the surface reaction Al(CH₃)ClF* → Al(CH₃)Cl* + F* on the Al-terminated γ-TiAl(110) surface was studied in harmonic transition-state theory on r2SCAN+rVV10//rev-vdW-DF2 (remark: the same calculation in rev-vdW-DF2 missed its lab check on barriers; the slab's lower magnetic state isn't used), where its log10(kf/s⁻¹) at 200 °C equals 6.0, its log10(kf/s⁻¹) at 300 °C equals 7.2, its log10(kf/s⁻¹) at 400 °C equals 8.1, its common logarithm of the rate constant of the back reaction in s⁻¹ per site, at 300 °C and unit coverages equals 10.9 and its log10 γ at 300 °C, γ = reaction probability per gas-surface collision equals 0.0.